{"compound": "amorphous Si3N4 with 4.3 NH2 and 4.3 NH per nm²", "system": "etch step (*N)3Si(NH2) + HF(g) + HF(g) → (*N)2SiF(NH2) + *NH + HF(g) (HF breaking the Si-N back bond, with a second HF as the proton's relay), at a site where one Si atom starts bonded to N at 1.73, N at 1.73, N at 1.79, N at 1.79 Å, 1.16 nm² cell", "method": "transition-state theory on ωB97M-V//r2SCAN+rVV10", "remark": "r2SCAN+rVV10 missed its lab check on barriers; a higher saddle may lie on the way; its edge-sharing tetrahedra may be unusually reactive; one patch of a glass that a learned potential made; one site of one small amorphous model; the saddle may be that of another motion; the surface is metastable, as it has a lower form", "log10 of the rate constant of crossing the barrier in s⁻¹ (from the adsorbed state, 25 °C)": -1.3, "log10 of the rate constant of crossing the barrier in s⁻¹ (from the adsorbed state, 250 °C)": 4.6, "log10 of the rate constant of crossing the barrier in s⁻¹ (from the adsorbed state, 600 °C)": 7.8}
{"compound": "Ge(100)-(2×1) with 0.5 ML OH and 0.5 ML H, one of each per dimer, every OH on the same side of the dimer row", "system": "reaction O-H* + SiH(NMe2)3 → O-SiH(NMe2)2* + HNMe2 (first ligand exchange), slab model with a 1.28 nm² lateral cell", "method": "transition-state theory on ωB97M-V//r2SCAN+rVV10 with a CCSD(T) cluster correction", "remark": "r2SCAN+rVV10 missed its lab check on barriers", "log10 of the rate constant of crossing the barrier in s⁻¹ (from the adsorbed state, 100 °C)": 3.0, "log10 of the rate constant of crossing the barrier in s⁻¹ (from the adsorbed state, 200 °C)": 5.0, "log10 of the rate constant of crossing the barrier in s⁻¹ (from the adsorbed state, 300 °C)": 6.3, "log10 of the rate constant of crossing the barrier in s⁻¹ (from the adsorbed state, 400 °C)": 7.2}
{"compound": "α-cristobalite SiO2(101) surface with 4.9 single silanol groups/nm²", "system": "reaction In-O-H* + SiCl4 → In-O-SiCl3* + HCl (next cycle's ligand exchange; following O-H* + InMe3 → O-InMe2* + CH4 and then O-InMe2* + H2O → O-InMe(OH)* + CH4 and then O-InMe(OH)* + H2O → O-In(OH)2* + CH4; the grafted In is bonded to one O and one OH of the surface), simulation box cross-sectional area: 1.63 nm2", "method": "transition-state theory on rev-vdW-DF2//r2SCAN+rVV10", "remark": "r2SCAN+rVV10 missed its lab check on barriers; a lower path may exist; other bonds change too; the starting surface has a lower form", "log10 of the rate constant of crossing the barrier in s⁻¹ (from an intermediate, 300 °C)": 3.9, "log10 of the rate constant of crossing the barrier in s⁻¹ (from an intermediate, 400 °C)": 5.1}
{"compound": "otherwise hydrogen-terminated Si(001)-2×1 surface", "system": "reaction GeH3SiH3(g) → GeH3* + SiH3* (dissociative adsorption) at the two atoms of one dimer (bare Si and bare Si), simulation box cross-sectional area: 2.36 nm2", "method": "transition-state theory on HSE06-D3(BJ)//r2SCAN+rVV10 with a ωB97M-V cluster correction", "remark": "r2SCAN+rVV10 missed its lab check on barriers; a lower path may exist", "log10 of the rate constant of crossing the barrier in s⁻¹ (from the adsorbed state, 800 °C)": 7.4, "log10 of the rate constant of crossing the barrier in s⁻¹ (from the adsorbed state, 1000 °C)": 8.2}
{"compound": "hydroxylated m-HfO2(-111) with 2.3 terminal and 2.3 bridging OH groups per nm²", "system": "reaction O-H* + V(NMe2)4 → O-V(NMe2)3* + HNMe2 (first ligand exchange), slab model with a 1.31 nm² lateral cell", "method": "transition-state theory on HSE06-D3(BJ)//r2SCAN+rVV10", "remark": "r2SCAN+rVV10 missed its lab check on barriers; a lower path may exist", "log10 of the rate constant of crossing the barrier in s⁻¹ (from the adsorbed state, 100 °C)": 9.2, "log10 of the rate constant of crossing the barrier in s⁻¹ (from the adsorbed state, 200 °C)": 9.9, "log10 of the rate constant of crossing the barrier in s⁻¹ (from the adsorbed state, 300 °C)": 10.4, "log10 of the rate constant of crossing the barrier in s⁻¹ (from the adsorbed state, 400 °C)": 10.7}
{"compound": "hydroxylated rutile SnO2(110), with 4.7 terminal OH and 4.7 bridging OH per nm²", "system": "reaction O-H* + Sn(dmamp)2 → O-Sn(dmamp)* + Hdmamp (first ligand exchange; dmamp = 1-dimethylamino-2-methyl-2-propoxo), 1.29 nm² cell", "method": "transition-state theory on r2SCAN+rVV10", "remark": "this method missed its lab check on barriers; a lower path may exist; crowded by its periodic images; sensitive to the slab's thickness", "log10 of the rate constant of crossing the barrier in s⁻¹ (from the adsorbed state, 100 °C)": 6.2, "log10 of the rate constant of crossing the barrier in s⁻¹ (from the adsorbed state, 200 °C)": 7.6, "log10 of the rate constant of crossing the barrier in s⁻¹ (from the adsorbed state, 300 °C)": 8.6, "log10 of the rate constant of crossing the barrier in s⁻¹ (from the adsorbed state, 400 °C)": 9.2}
{"compound": "hydroxylated bixbyite In2O3(111), OH_br density = 3.4 nm⁻² (br = bridging)", "system": "reaction O-ZnMe* + H2O → O-Zn(OH)* + CH4 (co-reactant's ligand exchange; following O-H* + ZnMe2 → O-ZnMe* + CH4; the grafted Zn is bonded to one O and one OH of the surface), slab model with a 1.78 nm² lateral cell", "method": "transition-state theory on rev-vdW-DF2//r2SCAN+rVV10", "remark": "r2SCAN+rVV10 missed its lab check on barriers", "log10 of the rate constant of crossing the barrier in s⁻¹ (from the adsorbed state, 400 °C)": 2.7}
{"compound": "otherwise adsorbate-free GaN(10-10) surface", "system": "reaction B(C2H5)3(g) + NH2* → NH(B(C2H5)2)* + C2H6(g) (exchange with a surface group; the two bonds swap partners) at a surface Ga atom, neighbouring N capped by H, 1.32 nm² simulation cell", "method": "transition-state theory on rev-vdW-DF2//r2SCAN+rVV10", "remark": "not checked against measurements", "log10 of the rate constant of crossing the barrier in s⁻¹ (from an intermediate, 700 °C)": 7.7, "log10 of the rate constant of crossing the barrier in s⁻¹ (from an intermediate, 900 °C)": 8.6, "log10 of the rate constant of crossing the barrier in s⁻¹ (from an intermediate, 1100 °C)": 9.3}
{"compound": "α-AlF3(01-12) at its sixfold site", "system": "ligand transfer F* + Al(C2H5)3 → C2H5* + AlF(C2H5)2, which hands C2H5 to a top Al atom (originally bonded to 6 F), 1.92 nm² cell", "method": "transition-state theory on HSE06-D3(BJ)//r2SCAN+rVV10", "remark": "r2SCAN+rVV10 missed its lab check on barriers; a higher saddle may lie on the way; a lower path may exist; the products lie above the transition state", "log10 of the rate constant of crossing the barrier in s⁻¹ (from the adsorbed state, 150 °C)": -2.6, "log10 of the rate constant of crossing the barrier in s⁻¹ (from the adsorbed state, 250 °C)": 0.3, "log10 of the rate constant of crossing the barrier in s⁻¹ (from the adsorbed state, 350 °C)": 2.4}
{"compound": "adsorbate-free Cu(111)", "system": "reaction C5H5* → C5H4* + H* (ligand's decomposition on a metal; following CpH → C5H5* + H), slab model with a 0.88 nm² lateral cell", "method": "transition-state theory on rev-vdW-DF2//r2SCAN+rVV10", "log10 of the rate constant of crossing the barrier in s⁻¹ (100 °C)": -9.9, "log10 of the rate constant of crossing the barrier in s⁻¹ (200 °C)": -5.1, "log10 of the rate constant of crossing the barrier in s⁻¹ (300 °C)": -1.9, "log10 of the rate constant of crossing the barrier in s⁻¹ (400 °C)": 0.4}
{"compound": "amorphous Al2O3 with an areal fluorine density of 7.2 atoms/nm²", "system": "etch step *AlF + *O + HF(g) + H2O(g) → *AlF-F + *O-H + H2O(g) (HF splitting its H-F bond over AlF and O, with H2O as the proton's relay), one Al at the site, pre-reaction Al–F 1.78 Å, Al–O 1.80/1.88/1.88/1.88 Å, 1.11 nm² supercell", "method": "transition-state theory on HSE06-D3(BJ)//r2SCAN+rVV10", "remark": "not checked against measurements; a barrierless path may exist; a higher saddle may lie on the way; a lower path may exist; a surface atom is also pulled from its site; one patch of a glass that a learned potential made; one site of one small amorphous model; the products lie above the transition state; the saddle covers only a later part of the step; the surface is metastable, as it has a lower form", "log10 of the rate constant of crossing the barrier in s⁻¹ (from the start of the path, 25 °C)": 7.3, "log10 of the rate constant of crossing the barrier in s⁻¹ (from the start of the path, 250 °C)": 10.0, "log10 of the rate constant of crossing the barrier in s⁻¹ (from the start of the path, 600 °C)": 11.5}
{"compound": "otherwise adsorbate-free AlN(10-10) surface", "system": "reaction NH2* + H* → NH* + H2(g) (elimination from an adsorbed fragment; the group's H leaves with the other site's H) at two bonded surface atoms (Al-NH2 and N-H), slab model with a 1.23 nm² lateral cell", "method": "transition-state theory on HSE06-D3(BJ)//r2SCAN+rVV10", "remark": "not checked against measurements; a structure isn't fully relaxed; the surface rearranged as it relaxed", "log10 of the rate constant of crossing the barrier in s⁻¹ (from the start of the path, 1100 °C)": -7.3, "log10 of the rate constant of crossing the barrier in s⁻¹ (from the start of the path, 1350 °C)": -3.9, "log10 of the rate constant of crossing the barrier in s⁻¹ (from the start of the path, 1600 °C)": -1.5}
{"compound": "otherwise clean GaAs(110)", "system": "reaction CH3* + H* → CH4(g) (recombinative desorption) at two bonded surface atoms (Ga-CH3 and Sb-H), 1.35 nm² cell", "method": "transition-state theory on rev-vdW-DF2//r2SCAN+rVV10", "remark": "r2SCAN+rVV10 missed its lab check on barriers", "log10 of the rate constant of crossing the barrier in s⁻¹ (400 °C)": 4.6, "log10 of the rate constant of crossing the barrier in s⁻¹ (550 °C)": 6.1, "log10 of the rate constant of crossing the barrier in s⁻¹ (700 °C)": 7.2}
{"compound": "(10-10) surface of ruthenium carrying 1.1 Cl per nm² on the terrace", "system": "etch step *RuO + *Cl → RuOCl(g) (the Ru is an adatom, and takes Cl from the terrace), periodic surface cell, 0.92 nm² in area", "method": "transition-state theory on rev-vdW-DF2//r2SCAN+rVV10", "remark": "not checked against measurements; its electronic state is in doubt; r2SCAN+rVV10's magnetism here may be an artefact; the products lie above the transition state; the saddle may be that of another motion", "log10 of the rate constant of crossing the barrier in s⁻¹ (25 °C)": 5.1, "log10 of the rate constant of crossing the barrier in s⁻¹ (250 °C)": 8.4, "log10 of the rate constant of crossing the barrier in s⁻¹ (600 °C)": 10.1}
{"compound": "Re(0001) with 5.7 Cl per nm² on its terrace", "system": "etch step *ReO3 + *Cl → ReO3Cl(g) (the Re is an adatom, and takes Cl from the terrace), 1.05 nm² cell", "method": "transition-state theory on r2SCAN+rVV10", "remark": "not checked against measurements; a higher saddle may lie on the way; the products lie above the transition state", "log10 of the rate constant of crossing the barrier in s⁻¹ (25 °C)": -13.7, "log10 of the rate constant of crossing the barrier in s⁻¹ (250 °C)": -2.6, "log10 of the rate constant of crossing the barrier in s⁻¹ (600 °C)": 3.3}
{"compound": "hydroxylated anatase TiO2(001), with 4.7 terminal OH per nm²", "system": "reaction O-H* + O-Ti(OEt)3* → (O)2Ti(OEt)2* + EtOH (later ligand exchange; following O-H* + Ti(OEt)4 → O-Ti(OEt)3* + EtOH; the grafted Ti is bonded to one O and one OH of the surface), 1.28 nm² cell", "method": "transition-state theory on rev-vdW-DF2//r2SCAN+rVV10", "remark": "r2SCAN+rVV10 missed its lab check on barriers; a higher saddle may lie on the way; a lower path may exist; the products lie above the transition state", "log10 of the rate constant of crossing the barrier in s⁻¹ (100 °C)": 6.4, "log10 of the rate constant of crossing the barrier in s⁻¹ (200 °C)": 8.0, "log10 of the rate constant of crossing the barrier in s⁻¹ (300 °C)": 9.0, "log10 of the rate constant of crossing the barrier in s⁻¹ (400 °C)": 9.7}